OFR2 run on Ni2CuAuSn8 (I4/mmm, #139) (remark: doubtful: it includes the strain energy of another functional's geometry) finished: ΔHf = -0.08 eV atom⁻¹
PET-OMat-S (machine-learned potential) run on Sn3As2S6 (P-3, #147) finished: ΔHf = -0.26 eV atom⁻¹